DFT results

Y5Ge4(010) surface (Cmce) by the study of adsorption in HSE06 (starting from r²SCAN's structures) -> E_ads(O) from HSE06 -3.66 eV
ZrTi2Ni9(0001) surface (R-3m) by the study of adsorption in HSE06 (starting from r²SCAN's structures) -> E_ads(O) from HSE06 -0.97 eV, E_ads(N) from HSE06 -0.21 eV, difference in adsorption energies (N minus O) at the HSE06 level 0.751 eV
SrAgSb(10-12) surface (P63/mmc) by the study of adsorption in HSE06 (starting from r²SCAN's structures) -> E_ads(O) from HSE06 0.35 eV
ordered In0.5Ga0.5As0.5P0.5(11-20) surface (R3m) by the study of adsorption in HSE06 (starting from r²SCAN+rVV10's structures) -> E_ads(O) from HSE06 0.63 eV, E_ads(S) from HSE06 -0.13 eV, difference in adsorption energies (O minus S) at the HSE06 level 0.76 eV
Nb4GaC2 (P63/mmc), (0001) surface by the study of adsorption in HSE06 (starting from r²SCAN's structures) -> E_ads(O) from HSE06 -2.635 eV
Ge5SeS4 (P21/c), (010) surface by the study of adsorption in HSE06 (starting from r²SCAN+rVV10's structures) -> E_ads(O) from HSE06 1.31 eV, E_ads(S) from HSE06 0.60 eV, difference in adsorption energies (O minus S) at the HSE06 level 0.72 eV
rock-salt VC (Fm-3m), (100) surface, slab: large by the study of adsorption in HSE06 (starting from r²SCAN's structures) -> E_ads(O) from HSE06 0.71 eV
columbite-type CdNb2O6(010) surface by the study of adsorption in HSE06 (starting from r²SCAN's structures) -> E_ads(O) from HSE06 2.98 eV